Formula & Symmetry & Case & Method & Result \\
\hline
trigonal Zn3Ba3AsPTeO14 & P3 & - & GGA-PBE & mean atomic volume 15.4 A^3/atom \\
hexagonal ScY3B8 & P6/mmm & - & GGA-PBEsol & mean atomic volume 11.4 A^3/atom \\
infinite-layer CuCaO2 & - & point defect V_Cu^{×}, 32-atom cell & GGA-PBEsol & D(E) averaged from about 0.4 eV below to about 0.4 eV above E_F 0.201 states/eV per atom \\
NiClI & R3m & sheet, 1 layer & revPBE & magnetic moment per atom 0.67 μ_B/atom \\